Mo4N3 [Imm2, No. 44]
functional: r2SCAN
free-carrier plasma energy without interband screening: 4.24 eV
minimum unscreened plasma energy over polarizations: 3.10 eV
energy of the lowest plasmon mode: 13.41 eV
αs (opaque sample): 41 %
daylight transmission at 10 nm thickness: 18 %
spectral extent of optical hyperbolicity: 0.00 eV